compound; symmetry; case; measured; method; net magnetic moment μ [μ_B/atom]
Fe3Co2Al3; R3m; at 3 GPa; -; optPBE-vdW; 0.41
Co4AgSn5; P4/mmm; -; -; rev-vdW-DF2; 0.22
B20 manganese monosilicide; -; -; saturation moment per atom = 0.2 μB (magnetization measurement); DFT-PBEsol; 0.45
U2NBiSe2; P-4m2; -; -; DFT-r2SCAN; 0.93